{"compound": "reaction Ti(C₆H₆)₂* → Ti(C₆H₆)* + C₆H₆* on Si-terminated C54-TiSi₂(111) precovered with 8.8 Cl per nm²", "system": "A = 1.82 nm²", "method": "rev-vdW-DF2", "remark": "the layer has a lower arrangement that the search missed; the barrier may be far too high, as the path may not begin at the reactant's lowest pose; the surface itself rearranges; the layer rearranges into a higher form than its reference, and a lower one may exist; may include a further rebuilding of the surface; DFT didn't follow the whole path", "Ti-C separation at the saddle point for the dissociating bond [angstrom]": 2.45, "ν‡ (magnitude of the imaginary frequency, fixed slab) [cm⁻¹]": 114, "Bader charge on the adsorbate in the transition state (net) [e]": 1.31, "zero-point energy correction to the forward activation energy [eV]": 0.00}
{"compound": "adsorbed CH₃ on CoAl(110) (mixed Al/Co termination, Al(CH₃) precoverage 6.6 nm⁻²)", "system": "A = 0.91 nm²", "method": "optB88-vdW//rev-vdW-DF2", "remark": "the same calculation in rev-vdW-DF2 missed its lab check on clean surfaces; the layer rearranges into a higher form than its reference, and a lower one may exist", "adsorption energy (negative values indicate binding) [eV]": -1.27, "adsorption energy relative to that on the clean surface (positive = destabilized) [eV]": 0.90}
{"compound": "N₂O* dissociation to NO* + N* on CO/Mo(110) with 10.7 CO species/nm²", "system": "A = 1.12 nm²", "method": "r2SCAN+rVV10//rev-vdW-DF2", "remark": "the same calculation in rev-vdW-DF2 missed its lab check on clean surfaces' barriers; the barrier may be too high, as the path starts above the reactants' lowest state; any barrier to entering the layer is left out", "ETS relative to the gas-phase reactant [eV]": -0.86}
{"compound": "Si dangling bond (backed by three O) after F addition, near the SiO₂/Si(001) interface (model 2)", "system": "2.6 Å from interface 1 on the amorphous SiO₂ side", "method": "HSE06", "remark": "one site in one model; shallow levels aren't counted; a lower structure may be missing", "q for all EF within the Si band gap [e]": 0.00}